First-principles data

Crystal & System & Theory & Result \\
\hline
the first intermediate in the aqueous cleavage of the Si-Si bond of SiH(OH)-SiH2 in the ring SiH(OH)(SiH2)3 (a cluster model of amorphous silicon) by OH⁻ & 3 further explicit waters, etchant at 1 mol/L, associative path; at this point: adduct & B3LYP-D4/C-PCM & silicon–silicon separation along the bond to the leaving group 2.349 Å \\
second transition state in the aqueous cleavage of the Si-Si bond of SiH(OSiH3)2-SiH3 (a cluster model of silicon's native oxide) by water & 3 further explicit waters, in pure water, associative path; at this point: Si-Si breaks & B3LYP-D4/C-PCM & silicon–silicon separation along the bond to the leaving group 3.034 Å; imaginary frequency (absolute value) 119 cm^-1 \\
first intermediate in the aqueous cleavage of the Si-Si bond of SiH2-SiH2 in the ring SiH2(SiH2)4 (a cluster model of amorphous silicon) by F⁻ & 3 further explicit waters, etchant at 1 mol/L, associative path; at this point: adduct & B3LYP-D4/C-PCM & silicon–silicon separation along the bond to the leaving group 2.349 Å; internuclear separation R(Si–F) of the new bond 1.993 Å; ∠(new ligand–central atom–leaving group) 90 deg \\
the intermediate in the aqueous cleavage of the Si-Si bond of Si(SiH3)2(OH)-SiH3 (a cluster model of silicon) by HF with HCl & 3 further explicit waters, etchant at 1 mol/L, its parts already together, associative path; at this point: adduct & B3LYP-D4/C-PCM & silicon–silicon separation along the bond to the leaving group 2.449 Å; internuclear separation R(Si–F) of the new bond 1.844 Å; ∠(new ligand–central atom–leaving group) 175 deg \\